DFT results

Within optB88-vdW//r2SCAN+rVV10, a full inhibitor layer of (3-aminopropyl)triethoxysilane (bound by APTES → SiC9H22NO3* + ½ H2) on Ru (0001), bare (1.57 nm² periodic slab, molecular surface concentration 1.3 nm⁻²) (remark: r2SCAN+rVV10 missed its lab check on layers' densities and losses) is found to have a mean reaction energy per molecule of -2.22 eV and a reaction energy of putting back the most weakly held molecule of -1.95 eV.